DFT results

When an isolated pair of neutral Al and Zn atoms (lowest electronic state found, head-on collision, by centre-of-mass energy) is calculated with scalar-relativistic Hartree-Fock (remark: not checked against measurements), the minimum interatomic separation R_min in a collision at 1 eV is 2.185 Å, the minimum interatomic separation R_min in a collision at 3 eV is 1.873 Å, the minimum interatomic separation R_min in a collision at 10 eV is 1.491 Å, the minimum interatomic separation R_min in a collision at 30 eV is 1.171 Å, the minimum interatomic separation R_min in a collision at 100 eV is 0.892 Å and the minimum interatomic separation R_min in a collision at 300 eV is 0.681 Å.